First-principles data

The etch step (*O)2GeF2 + HF(g) + H2O(g) → (*O)GeF3 + *OH + H2O(g) (HF breaking the Ge-O back bond, with H2O as the proton's relay; once the site has reacted with 1 HF; Ge in place of the reacting Si atom) on α-cristobalite SiO2(101) with 4.9 single silanols per nm² (1.63 nm² cell) was studied in RPBE//r2SCAN+rVV10 (remark: not checked against measurements), where its simultaneous adsorption energy of both reactant molecules (below zero when bound) equals -0.82 eV, its net energy change from isolated reactants to isolated products equals -0.27 eV, its reaction energy from separated reactants to adsorbed products equals -0.48 eV and its desorption energy E_des of the volatile product equals 0.21 eV.
Within rev-vdW-DF2//r2SCAN+rVV10, the etch step (*N)3Si(NH2) + HF(g) + NH3(g) → (*N)3SiF + NH3(g) + NH3(g) (HF replacing NH2, with NH3 as the proton's relay) on β-Si3N4(10-10) with 4.5 NH2 and 4.5 NH per nm² (1.32 nm² cell) (remark: not checked against measurements; a proton is already shared or passed in the adsorbed state) is found to have a simultaneous adsorption energy of both reactant molecules (below zero when bound) of -1.42 eV.